Calculated properties

Calculations on Ca<sub>3</sub>Ni<sub>2</sub>Al<sub>7</sub> intermetallic (R-3m) with DFT (r2SCAN) yield a nearest-neighbour Ni–Al distance of 2.43 angstrom, a nearest-neighbour Al–Al distance of 2.74 angstrom, a nearest-neighbour Ca–Ni distance of 3.19 angstrom and a nearest-neighbour Ca–Al distance of 3.24 angstrom.

Calculations on Sr2CaLa (P4mm) with DFT (r2SCAN) yield a nearest-neighbour Ca–La distance of 3.81 angstrom and a nearest-neighbour Sr–Sr distance of 3.99 angstrom.

With r2SCAN+rVV10, we obtain for the cesium sodium hafnium sulfide CsNaHfS<sub>3</sub> (Cmcm) a nearest-neighbour Hf–S distance of 2.32 angstrom, a nearest-neighbour Na–S distance of 2.69 angstrom and a nearest-neighbour Cs–S distance of 3.52 angstrom.

Calculations on BaLaRh<sub>4</sub> intermetallic (F-43m) with DFT (r2SCAN) yield a nearest-neighbour Rh–Rh distance of 2.73 angstrom, a nearest-neighbour Ba–Rh distance of 3.21 angstrom and a nearest-neighbour La–Rh distance of 3.21 angstrom.